Relaxed structures from a DFT study of these cases:
- an O vacancy with added H near the interface of Al2O3 on cation-terminated In0.5Ga0.5As(001)
- an O vacancy near the interface of Al2O3 on cation-terminated In0.5Ga0.5As(001)

They can include metastable forms and reference structures, such as a clean host or a free molecule. Learned potentials proposed many of the starting structures, and made any amorphous part.

A periodic cell (Al58As48Ga28H3In28O97, charge -1), relaxed in r2SCAN:
262
Lattice="11.849 0 0 0 11.7451 0 0.4268 0.5867 31.418" pbc="T T T"
In 6.54 5.638 0.023
In 0.479 0.118 0.066
Ga 9.111 3.141 0.102
O 7.894 10.601 0.131
Ga 2.681 3.316 0.248
In 11.443 6.616 0.275
In 6.152 0.071 0.46
Ga 2.929 9.178 0.862
Ga 8.992 9.284 0.857
As 4.405 4.748 1.521
As 7.671 1.819 1.663
As 10.278 4.718 1.662
As 1.701 1.674 1.831
As 1.569 7.475 1.83
As 7.554 7.475 1.752
As 10.57 10.784 1.891
As 4.447 10.636 2.011
In 0.074 3.228 3.133
In 5.95 3.28 3.091
Ga 9.046 0.373 3.236
Ga 3.129 6.092 3.199
Ga 8.909 6.082 3.252
In 6.026 8.973 3.298
In 0.109 9.121 3.329
Ga 3.031 0.356 3.403
As 1.717 4.644 4.641
As 7.664 10.55 4.635
As 4.489 1.804 4.723
As 10.336 1.847 4.722
As 7.55 4.64 4.704
As 4.362 7.599 4.741
As 10.327 7.574 4.681
As 1.715 10.555 4.801
In 0.126 6.132 6.138
Ga 8.991 9.079 6.142
In 6.063 0.254 6.152
In 11.918 0.319 6.18
Ga 3.068 3.225 6.169
Ga 8.952 3.236 6.202
In 6.008 6.148 6.192
Ga 3.058 9.09 6.246
As 1.701 1.765 7.637
As 4.415 4.676 7.649
As 10.357 4.69 7.633
As 7.617 7.644 7.628
As 10.34 10.545 7.619
As 7.622 1.734 7.655
As 1.682 7.608 7.656
As 4.45 10.566 7.654
Ga 3.06 0.289 9.109
Ga 8.989 0.254 9.111
In 6.022 3.214 9.127
In 11.941 3.21 9.13
Ga 3.061 6.143 9.109
Ga 9.001 6.175 9.09
In 6.032 9.098 9.144
In 11.925 9.088 9.12
As 4.422 1.747 10.582
As 10.359 1.7 10.579
As 1.68 4.713 10.572
As 7.639 4.713 10.55
As 4.447 7.577 10.57
As 10.347 7.611 10.597
As 1.675 10.569 10.565
As 7.636 10.557 10.606
Ga 3.051 3.244 12.015
Ga 9.008 3.227 11.999
Ga 3.047 9.057 11.973
In 11.924 0.237 12.119
In 6.06 0.323 12.072
In 6.085 6.171 12.097
In 11.952 6.157 12.102
Ga 8.971 9.054 12.085
As 4.455 10.477 13.381
As 1.672 1.818 13.474
As 7.616 1.879 13.51
As 10.366 4.63 13.515
As 4.441 4.683 13.486
As 1.727 7.639 13.533
As 7.68 7.589 13.623
As 10.301 10.495 13.574
Ga 3.079 11.982 14.715
Ga 8.916 0.345 14.938
Ga 3.152 6.177 14.975
In 6.007 9.104 15.003
In 6.014 3.317 15.077
In 11.964 3.256 15.085
Ga 9.031 5.995 15.098
In 11.859 8.921 15.067
As 1.624 10.7 16.181
As 4.478 1.526 16.253
As 7.532 10.701 16.412
As 10.354 1.685 16.468
As 1.829 4.711 16.455
As 4.583 7.514 16.524
As 7.572 4.706 16.68
As 10.362 7.371 16.668
Ga 9.846 9.875 17.286
Ga 2.911 9.034 17.377
Ga 3.046 2.893 17.61
In 0.313 0.42 17.985
Ga 8.831 2.878 17.979
In 6.872 6.988 18.079
O 1.524 7.982 18.126
In 5.98 0.459 18.171
In 0.461 6.169 18.189
O 1.596 2.085 18.545
O 7.872 1.409 18.91
O 4.347 3.318 18.913
H 8.267 11.218 18.903
H 9.598 3.655 19.083
O 2.765 10.032 19.063
O 8.528 10.391 19.36
O 3.436 6.029 19.481
O 4.329 0.702 19.59
Al 1.364 8.953 19.564
O 5.624 10.184 19.65
O 0.742 4.629 19.702
Al 4.667 4.858 19.692
Al 7.088 9.246 19.73
O 6.159 5.816 19.82
O 11.536 9.353 19.868
Al 1.162 2.953 20.015
O 11.712 11.789 20.009
Al 3.989 10.786 20.113
Al 10.275 10.672 20.192
Al 4.379 2.266 20.542
O 11.811 6.968 20.459
Al 8.024 1.49 20.742
O 11.492 2.528 20.816
O 6.293 2.218 20.876
O 2.296 8.312 20.936
Al 3.138 6.804 20.959
O 9.605 0.514 21.14
O 2.61 2.934 21.053
Al 0.49 5.509 21.191
O 7.207 8.207 21.196
O 4.776 4.046 21.328
Al 11.04 8.322 21.337
Al 6.215 6.693 21.371
O 9.623 9.501 21.369
O 8.583 3.109 21.499
Al 11.46 0.886 21.655
O 3.191 10.63 21.79
Al 10.317 3.299 21.925
Al 6.71 3.711 21.884
O 7.366 11.956 21.933
O 2.151 5.657 21.951
O 4.57 6.939 21.99
O 4.318 1.222 22.159
O 11 4.914 22.213
O 1.278 0.942 22.405
Al 3.105 4.092 22.387
O 6.954 5.441 22.385
O 9.919 7.388 22.48
Al 8.524 8.558 22.478
O 0.361 9.039 22.535
Al 2.177 9.243 22.452
Al 5.997 1.114 22.596
Al 8.993 11.528 22.817
Al 2.899 12.116 22.811
O 10.884 11.446 23.037
O 11.033 2.325 23.24
O 6.531 2.719 23.345
Al 10.326 6.02 23.474
O 1.646 3.756 23.597
O 2.906 8.105 23.631
O 8.582 9.974 23.648
O 4.188 4.757 23.672
Al 1.086 2.076 23.796
Al 3.841 6.568 23.774
O 7.631 7.699 23.83
Al 11.833 10.225 23.814
O 8.853 1.191 23.963
Al 7.323 5.995 24.048
O 1.813 10.337 24.069
O 8.995 5.181 24.246
O 6.182 0.484 24.376
O 2.834 1.286 24.362
O 11.787 6.359 24.44
Al 7.339 1.807 24.595
Al 1.224 5.109 24.717
O 5.301 6.809 24.734
Al 10.343 1.687 24.894
Al 8.206 8.95 25.084
Al 2.426 8.986 25.089
O 12.122 1.471 25.235
Al 5.064 4.675 25.226
O 2.669 5.94 25.249
O 11.045 9.557 25.238
O 6.832 4.799 25.255
O 6.379 9.554 25.384
O 9.496 7.572 25.558
Al 8.565 4.146 25.714
Al 11.429 7.768 25.698
O 10.262 3.359 25.787
Al 6.104 11.236 25.846
Al 3.729 1.469 25.879
Al 5.421 8.165 25.883
O 4.658 3.04 25.956
O 7.847 2.53 26.071
O 1.271 8.315 26.211
O 3.754 8.764 26.213
O 9.78 0.503 26.271
O 1.066 4.306 26.303
O 4.602 11.809 26.545
O 8.614 9.71 26.686
Al 10.312 10.51 26.692
Al 0.773 1.053 26.838
O 4.563 5.367 26.905
Al 2.65 5.111 27.013
O 2.427 1.495 27.122
Al 11.451 3.668 27.087
O 11.165 6.568 27.051
Al 9.402 6.655 27.056
O 6.592 7.482 27.079
O 12.127 11.179 27.059
O 6.976 12.052 27.203
O 8.752 5.045 27.26
Al 8.486 1.28 27.361
Al 2.625 8.1 27.592
Al 4.889 3.669 27.725
O 11.58 2.072 27.87
O 1.945 6.455 27.981
Al 7.649 8.846 28.025
Al 5.623 6.337 28.125
O 3.135 3.815 28.205
O 10.841 9.458 28.21
Al 12.135 6.209 28.448
O 4.187 7.566 28.409
O 6.073 9.719 28.439
Al 5.442 12.105 28.351
O 4.945 2.096 28.46
O 8.828 2.666 28.536
O 6.296 4.618 28.475
O 8.882 7.47 28.465
Al 12.234 10.42 28.617
Al 8.039 4.22 28.723
O 11.777 4.497 28.685
O 1.982 9.529 28.688
Al 3.111 1.961 28.755
O 9.259 12.052 28.818
O 3.737 11.907 29.148
Al 10.582 1.415 29.225
Al 5.213 8.57 29.43
Al 10.008 8.481 29.458
O 8.452 9.508 29.514
O 6.205 7.119 29.746
O 11.454 7.189 29.678
O 11.771 11.775 29.719
Al 3.044 10.479 29.764
Al 8.096 11.165 29.789
O 6.54 12.034 29.832
O 1.745 2.134 29.914
Al 0.662 3.538 30.02
O 8.346 4.752 30.436
O 10.913 2.68 30.568
O 4.198 9.385 30.586
H 4.146 3.256 30.691
O 1.511 4.655 31.066
O 10.469 8.818 31.179
O 2.154 10.783 31.248

A periodic cell (Al58As48Ga28H3In28O97, charge -1), relaxed in r2SCAN:
262
Lattice="11.849 0 0 0 11.7451 0 0.4268 0.5867 31.418" pbc="T T T"
In 6.543 5.639 0.025
In 0.486 0.113 0.073
Ga 9.112 3.14 0.103
O 7.908 10.61 0.136
Ga 2.685 3.324 0.251
In 11.452 6.612 0.281
In 6.158 0.073 0.462
Ga 2.932 9.176 0.866
Ga 9.001 9.286 0.861
As 4.403 4.761 1.523
As 7.668 1.827 1.665
As 10.275 4.721 1.663
As 1.701 1.684 1.831
As 1.567 7.482 1.84
As 7.553 7.484 1.75
As 10.572 10.793 1.897
As 4.444 10.644 2.007
In 0.074 3.239 3.136
In 5.948 3.294 3.093
Ga 9.045 0.387 3.239
Ga 3.13 6.104 3.207
Ga 8.908 6.095 3.253
In 6.026 8.987 3.298
In 0.109 9.134 3.337
Ga 3.032 0.369 3.403
As 1.712 4.661 4.644
As 7.659 10.569 4.635
As 4.485 1.822 4.724
As 10.331 1.866 4.724
As 7.545 4.659 4.703
As 4.36 7.618 4.742
As 10.32 7.592 4.684
As 1.712 10.575 4.803
In 0.122 6.154 6.142
Ga 8.986 9.103 6.145
In 6.06 0.278 6.156
In 11.915 0.342 6.182
Ga 3.064 3.244 6.173
Ga 8.948 3.261 6.203
In 6.006 6.171 6.194
Ga 3.055 9.112 6.248
As 1.692 1.792 7.641
As 4.408 4.702 7.648
As 10.347 4.72 7.635
As 7.608 7.674 7.63
As 10.332 10.575 7.618
As 7.615 1.765 7.655
As 1.674 7.636 7.657
As 4.44 10.594 7.655
Ga 3.048 0.315 9.115
Ga 8.984 0.291 9.112
In 6.017 3.248 9.129
In 11.932 3.243 9.133
Ga 3.055 6.171 9.11
Ga 8.995 6.213 9.095
In 6.022 9.131 9.147
In 11.918 9.121 9.12
As 10.348 1.741 10.584
As 4.412 1.781 10.577
As 1.668 4.751 10.571
As 7.628 4.756 10.552
As 4.43 7.616 10.569
As 10.339 7.655 10.6
As 1.659 10.602 10.573
As 7.627 10.597 10.601
Ga 3.037 3.275 12.007
Ga 9.002 3.279 12.003
Ga 3.02 9.079 11.985
In 11.906 0.274 12.129
In 6.054 0.364 12.066
In 6.077 6.224 12.097
In 11.953 6.21 12.105
Ga 8.966 9.11 12.088
As 4.442 10.515 13.363
As 1.664 1.854 13.474
As 7.6 1.929 13.501
As 4.414 4.739 13.464
As 10.362 4.691 13.514
As 7.678 7.642 13.62
As 1.688 7.697 13.566
As 10.28 10.548 13.594
Ga 3.067 12.005 14.71
Ga 8.91 0.422 14.949
In 5.984 3.374 15.041
Ga 3.114 6.203 14.971
In 5.989 9.151 14.983
In 11.968 3.317 15.075
Ga 9.055 6.078 15.107
In 11.8 8.981 15.132
As 4.465 1.586 16.222
As 1.625 10.727 16.186
As 7.476 10.781 16.405
As 10.339 1.787 16.459
As 1.807 4.755 16.488
As 4.573 7.544 16.495
As 7.57 4.749 16.63
As 10.3 7.474 16.728
Ga 2.906 9.051 17.37
Ga 9.674 10.045 17.435
Ga 3.001 2.884 17.6
In 12.045 0.38 17.948
Ga 8.862 3.02 17.988
In 6.823 6.947 18.014
In 6.092 0.657 18.098
O 1.53 7.991 18.131
In 0.387 6.207 18.211
O 1.581 2.037 18.532
O 7.879 1.618 18.899
O 4.344 3.26 18.907
H 9.655 3.841 19.048
O 2.807 10.027 19.068
O 8.709 10.129 19.203
Al 7.188 9.258 19.434
O 3.463 6.004 19.47
O 4.481 0.628 19.583
Al 1.382 8.984 19.556
O 0.751 4.592 19.694
Al 4.663 4.803 19.67
O 6.173 5.759 19.79
O 5.652 9.952 19.841
O 11.54 9.305 19.881
Al 1.165 2.914 19.999
O 11.695 11.723 19.994
Al 4.075 10.722 20.114
Al 10.219 10.605 20.151
Al 4.4 2.215 20.533
O 11.788 6.912 20.463
Al 8.039 1.465 20.716
O 11.498 2.479 20.812
O 6.302 2.189 20.902
Al 3.126 6.781 20.937
O 2.283 8.289 20.929
O 2.624 2.897 21.038
O 9.594 0.48 21.118
Al 0.494 5.46 21.182
O 4.789 4.034 21.321
O 7.105 8.24 21.274
Al 11.068 8.296 21.338
Al 6.158 6.558 21.352
O 9.649 9.497 21.449
O 8.593 3.083 21.506
Al 11.471 0.817 21.609
H 6.407 8.862 21.572
O 3.219 10.596 21.792
Al 10.331 3.253 21.924
Al 6.753 3.668 21.895
O 2.158 5.627 21.937
O 7.372 11.925 21.932
O 4.565 6.929 21.977
O 4.322 1.194 22.152
O 11.007 4.871 22.215
O 1.28 0.907 22.392
Al 3.116 4.062 22.372
O 6.973 5.415 22.393
Al 2.187 9.221 22.447
O 9.937 7.343 22.48
Al 6.006 1.093 22.589
Al 8.63 8.561 22.577
O 0.373 9.007 22.553
Al 9.008 11.513 22.806
Al 2.903 12.084 22.804
O 10.893 11.434 23.032
O 11.044 2.321 23.26
O 6.533 2.699 23.359
Al 10.337 5.968 23.473
O 1.66 3.728 23.588
O 2.918 8.085 23.628
O 4.199 4.737 23.668
O 8.593 9.982 23.702
Al 1.076 2.049 23.78
Al 3.84 6.544 23.79
O 7.653 7.703 23.84
Al 11.841 10.213 23.814
O 8.864 1.176 23.956
Al 7.301 6.001 24.069
O 1.823 10.321 24.066
O 8.984 5.183 24.259
O 6.19 0.459 24.376
O 2.837 1.256 24.355
O 11.785 6.33 24.445
Al 7.351 1.778 24.596
Al 1.23 5.082 24.708
O 5.331 6.819 24.7
Al 10.349 1.676 24.895
Al 8.2 8.949 25.13
Al 2.429 8.967 25.084
O 12.129 1.449 25.235
Al 5.069 4.603 25.217
O 2.672 5.925 25.236
O 11.05 9.546 25.24
O 6.826 4.779 25.256
O 6.381 9.542 25.392
O 9.492 7.576 25.582
Al 8.566 4.133 25.718
Al 11.428 7.753 25.7
O 10.265 3.351 25.791
Al 3.721 1.434 25.876
Al 5.423 8.15 25.884
Al 6.106 11.225 25.853
O 4.66 2.997 25.958
O 7.852 2.513 26.068
O 1.274 8.297 26.206
O 3.755 8.742 26.208
O 9.781 0.492 26.273
O 1.075 4.288 26.298
O 4.6 11.783 26.55
O 8.612 9.709 26.717
Al 10.318 10.501 26.701
Al 0.773 1.038 26.84
O 4.567 5.342 26.88
Al 2.654 5.094 27.008
O 2.428 1.475 27.125
Al 11.459 3.656 27.086
Al 9.402 6.644 27.07
O 11.166 6.553 27.055
O 6.599 7.464 27.073
O 12.127 11.165 27.065
O 6.975 12.043 27.207
O 8.744 5.036 27.263
Al 8.489 1.269 27.365
Al 2.626 8.085 27.589
Al 4.89 3.649 27.727
O 11.582 2.059 27.87
O 1.947 6.44 27.973
Al 7.65 8.831 28.049
Al 5.626 6.318 28.116
O 3.139 3.801 28.199
O 10.844 9.446 28.217
O 4.19 7.543 28.4
O 6.071 9.697 28.442
Al 5.444 12.091 28.359
O 4.946 2.08 28.469
O 8.818 2.655 28.538
O 6.291 4.603 28.472
Al 12.139 6.198 28.452
O 8.885 7.459 28.48
Al 0.388 10.407 28.625
Al 8.035 4.21 28.727
O 11.783 4.485 28.683
O 1.985 9.513 28.686
Al 3.112 1.945 28.758
O 9.267 12.042 28.82
Al 10.591 1.402 29.231
O 3.739 11.891 29.151
Al 5.208 8.549 29.431
Al 10.014 8.472 29.47
O 8.454 9.498 29.532
O 6.21 7.104 29.737
O 11.46 7.179 29.683
O 11.778 11.765 29.724
Al 3.046 10.463 29.765
Al 8.106 11.16 29.798
O 6.545 12.017 29.835
O 1.747 2.127 29.914
Al 0.665 3.531 30.023
O 8.345 4.748 30.435
O 10.915 2.675 30.567
O 4.194 9.364 30.587
H 4.147 3.265 30.692
O 1.513 4.656 31.06
O 10.482 8.818 31.185
O 2.155 10.774 31.247

A periodic cell (Al58As48Ga28H3In28O97, charge -1), relaxed in r2SCAN:
262
Lattice="11.849 0 0 0 11.7451 0 0.4268 0.5867 31.418" pbc="T T T"
In 6.548 5.633 0.027
In 0.477 0.118 0.063
Ga 9.118 3.14 0.105
O 7.901 10.605 0.123
Ga 2.68 3.322 0.246
In 11.454 6.615 0.277
In 6.159 0.077 0.45
Ga 8.999 9.288 0.849
Ga 2.932 9.189 0.865
As 4.4 4.762 1.521
As 7.667 1.83 1.663
As 10.276 4.727 1.664
As 7.554 7.488 1.748
As 1.694 1.686 1.829
As 1.568 7.49 1.837
As 10.566 10.797 1.891
As 4.447 10.656 2.006
In 0.075 3.246 3.134
In 5.947 3.297 3.09
Ga 9.043 0.392 3.236
Ga 3.13 6.111 3.202
Ga 8.908 6.102 3.251
In 6.027 8.993 3.293
In 0.106 9.141 3.331
Ga 3.031 0.377 3.399
As 1.711 4.671 4.643
As 7.656 10.577 4.635
As 4.481 1.831 4.724
As 10.329 1.873 4.722
As 7.543 4.666 4.701
As 4.358 7.628 4.739
As 10.318 7.601 4.683
As 1.709 10.583 4.799
In 0.12 6.164 6.138
Ga 8.984 9.114 6.143
In 6.058 0.288 6.153
In 11.914 0.351 6.179
Ga 3.062 3.256 6.171
Ga 8.947 3.27 6.2
In 6.004 6.18 6.189
Ga 3.052 9.123 6.244
As 1.689 1.803 7.639
As 4.406 4.715 7.648
As 10.343 4.732 7.633
As 7.604 7.685 7.628
As 10.329 10.587 7.618
As 7.612 1.776 7.654
As 1.671 7.647 7.656
As 4.435 10.608 7.652
Ga 3.046 0.33 9.113
Ga 8.981 0.303 9.11
In 6.016 3.262 9.127
In 11.929 3.256 9.129
Ga 3.052 6.185 9.107
Ga 8.992 6.227 9.092
In 6.016 9.143 9.14
In 11.916 9.133 9.119
As 4.41 1.798 10.579
As 10.345 1.756 10.582
As 1.664 4.766 10.569
As 7.624 4.774 10.552
As 4.423 7.632 10.569
As 10.334 7.669 10.602
As 1.658 10.615 10.572
As 7.619 10.609 10.596
Ga 3.036 3.297 12.007
Ga 9.001 3.299 11.999
Ga 3.015 9.095 11.989
In 11.906 0.29 12.122
In 6.049 0.376 12.064
In 6.073 6.246 12.095
In 11.952 6.225 12.105
Ga 8.955 9.125 12.083
As 4.442 10.525 13.371
As 1.666 1.868 13.469
As 7.598 1.946 13.492
As 10.363 4.705 13.515
As 4.403 4.773 13.469
As 1.679 7.716 13.575
As 7.67 7.661 13.626
As 10.27 10.569 13.581
Ga 3.06 12.014 14.707
Ga 8.909 0.443 14.94
In 5.976 3.391 15.02
Ga 3.107 6.234 14.993
In 5.988 9.169 15.004
In 11.974 3.327 15.07
Ga 9.05 6.094 15.103
In 11.767 8.992 15.121
As 4.445 1.62 16.214
As 1.576 10.761 16.171
As 7.483 10.816 16.401
As 10.347 1.8 16.455
As 1.801 4.769 16.494
As 4.569 7.58 16.537
As 7.571 4.746 16.612
As 10.28 7.492 16.737
Ga 2.824 9.065 17.324
Ga 9.634 10.063 17.479
Ga 3 2.915 17.617
In 12.028 0.398 17.976
In 6.132 0.745 18.042
Ga 8.887 3.052 17.98
In 6.877 6.907 18.047
O 1.506 7.979 18.124
In 0.358 6.196 18.212
O 1.59 2.046 18.543
O 7.903 1.654 18.889
O 4.359 3.256 18.919
H 9.683 3.889 19.023
H 5.131 9.107 19.019
O 2.752 10.032 19.057
O 8.663 10.132 19.247
O 3.487 6.004 19.472
O 4.556 0.582 19.597
Al 1.346 8.937 19.571
O 0.758 4.608 19.702
Al 4.691 4.806 19.7
Al 7.319 9.079 19.681
O 5.501 9.72 19.68
O 6.192 5.755 19.82
O 11.512 9.306 19.877
Al 1.168 2.925 20.01
O 11.713 11.727 20.019
Al 3.948 10.765 20.126
Al 10.219 10.624 20.161
Al 4.419 2.216 20.545
O 11.823 6.949 20.476
Al 8.05 1.477 20.714
O 11.496 2.491 20.807
O 6.311 2.189 20.888
Al 3.165 6.78 20.945
O 2.318 8.293 20.923
O 2.628 2.89 21.042
O 9.599 0.494 21.113
Al 0.513 5.484 21.191
O 7.292 8.129 21.2
O 4.79 4.005 21.333
Al 6.246 6.649 21.368
Al 11.047 8.316 21.36
O 8.599 3.092 21.495
O 9.655 9.547 21.482
Al 11.465 0.837 21.63
O 3.191 10.611 21.786
Al 10.332 3.273 21.92
Al 6.742 3.677 21.891
O 2.179 5.634 21.939
O 7.363 11.898 21.885
O 4.599 6.919 21.98
O 4.329 1.17 22.143
O 11.017 4.89 22.207
O 1.281 0.917 22.401
Al 3.123 4.059 22.38
O 6.971 5.405 22.395
O 9.934 7.366 22.488
Al 8.545 8.537 22.519
O 0.383 9.018 22.546
Al 2.188 9.213 22.451
Al 6.017 1.074 22.581
Al 9.007 11.467 22.786
Al 2.898 12.094 22.826
O 10.896 11.44 23.044
O 11.042 2.319 23.245
O 6.544 2.679 23.342
Al 10.343 5.989 23.469
O 1.652 3.738 23.583
O 2.923 8.083 23.627
O 4.198 4.733 23.668
O 8.564 9.957 23.687
Al 1.075 2.062 23.783
Al 3.852 6.542 23.764
O 7.635 7.671 23.85
Al 11.847 10.217 23.815
O 8.861 1.148 23.934
Al 7.344 5.964 24.053
O 1.837 10.324 24.064
O 9.011 5.157 24.247
O 2.844 1.282 24.356
O 11.797 6.337 24.439
O 6.196 12.188 24.36
Al 7.357 1.763 24.583
Al 1.234 5.085 24.713
O 5.299 6.778 24.743
Al 10.345 1.652 24.877
Al 8.197 8.927 25.109
Al 2.437 8.964 25.087
O 12.128 1.441 25.226
Al 5.071 4.671 25.228
O 2.678 5.916 25.245
O 11.056 9.541 25.235
O 6.843 4.776 25.259
O 6.373 9.527 25.397
O 9.501 7.558 25.569
Al 8.576 4.118 25.714
Al 11.433 7.751 25.697
O 10.268 3.33 25.783
Al 6.103 11.214 25.841
Al 3.731 1.464 25.877
Al 5.42 8.135 25.891
O 4.659 3.033 25.957
O 7.858 2.498 26.057
O 1.277 8.297 26.206
O 3.757 8.744 26.217
O 1.072 4.284 26.298
O 9.781 12.223 26.26
O 4.604 11.8 26.536
O 8.615 9.69 26.703
Al 10.315 10.489 26.692
Al 0.773 1.036 26.834
O 4.567 5.357 26.913
Al 2.654 5.095 27.011
O 2.427 1.483 27.118
Al 11.455 3.649 27.08
Al 9.408 6.636 27.063
O 11.172 6.552 27.053
O 6.596 7.461 27.088
O 12.128 11.163 27.061
O 6.976 12.032 27.197
O 8.762 5.022 27.259
Al 8.49 1.256 27.352
Al 2.626 8.086 27.595
Al 4.892 3.657 27.726
O 11.582 2.055 27.867
O 1.948 6.44 27.979
Al 7.652 8.823 28.039
Al 5.625 6.322 28.136
O 3.137 3.801 28.205
O 10.845 9.441 28.212
Al 5.443 12.095 28.346
O 4.188 7.554 28.417
O 4.946 2.083 28.46
O 8.832 2.644 28.534
O 6.302 4.601 28.478
Al 12.139 6.194 28.45
O 8.888 7.449 28.473
O 6.08 9.701 28.45
Al 12.231 10.41 28.622
Al 8.045 4.202 28.723
O 11.779 4.481 28.678
O 1.98 9.516 28.691
Al 3.112 1.948 28.751
O 9.261 12.03 28.807
O 3.739 11.893 29.14
Al 10.573 1.408 29.22
Al 5.212 8.558 29.439
Al 10.014 8.466 29.462
O 8.457 9.488 29.526
O 11.458 7.173 29.682
O 11.767 11.767 29.721
O 6.207 7.106 29.752
Al 3.044 10.469 29.762
Al 8.095 11.15 29.782
O 6.543 12.024 29.825
O 1.749 2.126 29.914
Al 0.663 3.529 30.016
O 8.352 4.742 30.434
O 10.913 2.673 30.566
O 4.197 9.378 30.591
H 4.15 3.266 30.694
O 1.508 4.654 31.057
O 10.483 8.818 31.179
O 2.156 10.786 31.245
